{"compound": "BaCuZn2", "space_group": "#160", "method": "HISS", "density of states within about 0.2 eV of the Fermi level [states/eV per atom]": 0.453, "mean Fermi velocity [10⁵ m/s]": 6.766}
{"compound": "fluorite-type NiSi2", "system": "under +6.75% shear between [110] and [001]", "method": "HSE06", "remark": "without LO-TO splitting", "highest zone-center phonon frequency [cm⁻¹]": 359}
{"compound": "Nb2HfC3", "space_group": "#71", "method": "SOGGA", "volume [Å³ per atom]": 11.3}
{"compound": "Zr2MnVPt4", "space_group": "#65", "method": "PBEsol", "remark": "doubtful", "volume [Å³ per atom]": 15.7}
{"compound": "PbGaAlTe4", "space_group": "P4/nbm", "method": "PBEsol", "shear modulus (Hill average) [GPa]": 17.47, "Young's modulus (Hill average) [GPa]": 44.31, "elastic constant C11 [GPa]": 44.94, "elastic constant C12 [GPa]": 25.89, "elastic constant C13 [GPa]": 18.35}
{"compound": "BeZn2Se3", "space_group": "P3m1", "system": "at 1 GPa", "method": "PBEsol+U+D3(BJ)-ATM", "calculated band gap [eV]": 2.12}
{"compound": "Cd4PbS3Te2", "space_group": "#160", "system": "lattice parameters set to Cd4HgS3Te2 values", "method": "TASK", "calculated smallest direct gap [eV]": 1.506}
{"compound": "SrCaAuSb", "space_group": "#216", "system": "under uniaxial strain of -0.75% in the [100] direction", "method": "PET-OMAD-S (machine-learned potential)", "volume [Å³ per atom]": 27.1}